Calculated properties

With PET-MAD-S 1.6 (machine-learned potential), we obtain for ordered InP₀.₈As₀.₂ in R3m a Debye temperature (elastic) of 269.1 K.
Calculations on ordered GaP₀.₈As₀.₂ in Imm2 with GFN1-xTB (tight binding) yield a Debye temperature (elastic) of 357.6 K.